| formula | space group | case | theory | remark | result |
|---|---|---|---|---|---|
| Cd5ZnS3Se3 | Pm | neutral Cd interstitial (Cd_i), 24 atoms per supercell | SG4 | - | theoretical gap between the highest occupied and lowest unoccupied levels 0.000 eV |
| CsLiMgS2 | C2/m | neutral S vacancy (5-fold site), 30-atom cell | DSH | - | theoretical gap between the highest occupied and lowest unoccupied levels 3.092 eV |
| BaScAuSe3 | P21/m | neutral Ba vacancy, 24-atom cell | vdW-DF | - | theoretical gap between the highest occupied and lowest unoccupied levels 0.000 eV |
| In4Ga4As3Sb5 | P1 | - | r²SCAN | - | theoretical gap between the highest occupied and lowest unoccupied levels 0.000 eV |
| Sb4Te3 | R-3m | - | HSE12s | doubtful: the k-points may have missed a band edge, or a crossing of bands | theoretical gap between the highest occupied and lowest unoccupied levels 0.044 eV |
| BaZnOS | Pca21 | neutral Ba vacancy, 32-atom cell | DD-r2SCANH | doubtful | theoretical gap between the highest occupied and lowest unoccupied levels 1.393 eV |
| PbC4O4 | I41/amd | neutral O interstitial (O_i), 36 atoms per supercell | PBEsol | - | theoretical gap between the highest occupied and lowest unoccupied levels 0.458 eV |
| In7AlP8 | Fmm2 | neutral P-on-In antisite (site 1 of 3), 32-atom cell | DSH | doubtful: the moment doesn't fit the electron count, so bands are partly filled on this k-mesh | theoretical gap between the highest occupied and lowest unoccupied levels 0.000 eV; M_tot per cell 1 Bohr magnetons; highest spin moment of any atom 0.102 Bohr magnetons |
| In6Ga2As5Sb3 | Pm | - | HSE06 | - | theoretical gap between the highest occupied and lowest unoccupied levels 0.000 eV |
| magnesium titanium indium sulfide Mg2TiIn3S8 | R-3m | neutral vacancy on the S sublattice (V_S) (next to 3 In and 1 Mg), 28 atoms per supercell | HSE06 | - | theoretical gap between the highest occupied and lowest unoccupied levels 1.619 eV; M_tot per cell 2 Bohr magnetons; highest spin moment of any atom 0.863 Bohr magnetons |
| rhombohedral Al4C3 | R-3m | Te substituting for Al (Te_Al) (site 1 of 2), site fraction 1/16 | r²SCAN | - | theoretical gap between the highest occupied and lowest unoccupied levels 0.000 eV |
| Hf2ZrS4Se2 | P3m1 | Br substituting for Se (Br_Se) (next to 3 Hf), site fraction 1/8 | HSE06+D3(BJ) | - | theoretical gap between the highest occupied and lowest unoccupied levels 0.000 eV |
| intermetallic BaGaAl | P4/nmm | neutral vacancy on the Ga sublattice (V_Ga), 24 atoms per supercell | OFR2 | - | theoretical gap between the highest occupied and lowest unoccupied levels 0.000 eV |
| Ti2NbVO8 | Immm | Ru substituting for Ti, 1 in 8 | vdW-DF2 | - | theoretical gap between the highest occupied and lowest unoccupied levels 0.000 eV |
| epsilon-In2S3 | - | Ge substituting for S (Ge_S), site fraction 1/18 | PBEsol | doubtful | theoretical gap between the highest occupied and lowest unoccupied levels 0.272 eV |
| InGa2AlSb4 | P-42m | Ni substituting for Ga, 1 in 8 | BEEF-vdW | - | theoretical gap between the highest occupied and lowest unoccupied levels 0.000 eV |
| Rb2AgCrCl6 | Fm-3m | neutral Ag-on-Cr antisite, 40-atom cell | r²SCAN | - | theoretical gap between the highest occupied and lowest unoccupied levels 0.000 eV |
| intermetallic LaNiBi | F-43m | neutral Ni-on-Bi antisite (Ni_Bi), 24 atoms per supercell | HSE06 | - | theoretical gap between the highest occupied and lowest unoccupied levels 0.000 eV |
| antiperovskite Sr3SnO | Pm-3m | Lu substituting for Sr, 4.17% Lu | PBEsol+D3(BJ) | - | theoretical gap between the highest occupied and lowest unoccupied levels 0.000 eV |
| In3Ga2As4Sb | R3m | - | r2SCAN+D4 | - | theoretical gap between the highest occupied and lowest unoccupied levels 0.000 eV |
| palladium tin selenide PdSnSe3 | C2/m | neutral vacancy on the Pd sublattice (V_Pd), 30 atoms per supercell | HSE06 | - | theoretical gap between the highest occupied and lowest unoccupied levels 0.624 eV; M_tot per cell 2 Bohr magnetons; highest spin moment of any atom 0.290 Bohr magnetons |
| OsGa2 | Fddd | neutral Ga-on-Os antisite, 36-atom cell | MS-B86bl | - | theoretical gap between the highest occupied and lowest unoccupied levels 0.000 eV |
| intermetallic Sc4RuZn | P4/mmm | - | HISS | - | theoretical gap between the highest occupied and lowest unoccupied levels 0.000 eV |
| 1T-TiS2 | - | Ge substituting for Ti (Ge_Ti), site fraction 1/9 | GFN1-xTB (tight binding) | doubtful: it relaxed to a cell whose proportions differ from the given one's by over 8% | theoretical gap between the highest occupied and lowest unoccupied levels 0.000 eV |